Simulation summary

Ta<sub>2</sub>BiInO<sub>8</sub> (P-1, triclinic) by PBEsol (remark: doubtful: the cell and its end members may not have kept one structure) -> BiTaO<sub>4</sub>–InTaO<sub>4</sub> mixing energy (P-1 endmembers as reference) 3.261 meV per atom